{"compound": "amorphous In-Ga-Zn-O (In:Ga:Zn = 2:1:1)", "system": "O atom (bonded to 1 In, 1 Ga and 1 Zn; 2.49 Å from the defect) at an O vacancy holding one H (charge -1; as H on metal; the missing O was bonded to 2 In and 1 Ga; nearest metals Ga at 1.5 Å, In at 1.7 Å, In at 2.3 Å, Ga at 3.8 Å and In at 3.9 Å)", "method": "DFT-r2SCAN", "remark": "not checked against measurements; a learned potential made the glass; metals trap two of the electrons, and in HSE06 such forms are almost never as stable as charge +1; without the cell's charged background, about 0.2 eV higher per unit of positive charge; with the core hole its sign may differ", "initial-state O 1s core-level binding energy shift relative to the O average in the defect-free film [eV]": -0.07, "change in the atom's initial-state O 1s binding energy on introducing the defect [eV]": 0.06}
{"compound": "non-crystalline Si₃N₄ with areal densities of 4.3 fluorine atoms/nm² and 4.3 NH groups/nm²", "system": "etch step (*N)SiF3 + COF2(g) → *N(COF) + SiF4(g) (COF2 breaking the last Si-N back bond; once the site has reacted with 2 HF), at the Si that starts bonded to F at 1.57, F at 1.58, F at 1.58 and N at 1.67 Å, whose 1.67 Å bond breaks, 1.16 nm² cell", "method": "transition-state theory on rev-vdW-DF2//r²SCAN+rVV10", "remark": "r2SCAN+rVV10 missed its lab check on barriers; its edge-sharing tetrahedra may be unusually reactive; one patch of a glass that a learned potential made; one site of one small amorphous model; the surface is metastable, as it has a lower form", "common logarithm of the rate in s⁻¹ per empty site for crossing the barrier from the gas at 1 Torr and 25 °C": -27.0, "common logarithm of the rate in s⁻¹ per empty site for crossing the barrier from the gas at 1 Torr and 250 °C": -15.5, "common logarithm of the rate in s⁻¹ per empty site for crossing the barrier from the gas at 1 Torr and 600 °C": -9.1, "log10(k/s⁻¹) for barrier crossing from the adsorbed state at 25 °C": -23.0, "log10(k/s⁻¹) for barrier crossing from the adsorbed state at 250 °C": -8.9, "log10(k/s⁻¹) for barrier crossing from the adsorbed state at 600 °C": -1.4}